Calculated properties

Hf2Si2O5N2 in the amorphous state, reaction Hf-O + H2O → Hf-OH + H-O of one molecule with one Hf-O bond, at one 1.96 Å bond picked for a low product, with the attacked Hf bonded to 6 O, and the leaving O to 2 Hf at an angle of 147° to the bond, in the product; r²SCAN+rVV10 (remark: a learned potential made the glass; other bonds change too; the attacked bond doesn't fully break); interatomic distance from the attacked Hf center to the leaving-group O: 2.31 Å; d(Hf–O) between the attacked atom and the O from the molecule: 2.14 Å; separation between the incoming molecule's O and the transferred H: 4.00 Å; distance of the transferred hydrogen atom from the leaving oxygen atom: 1.01 Å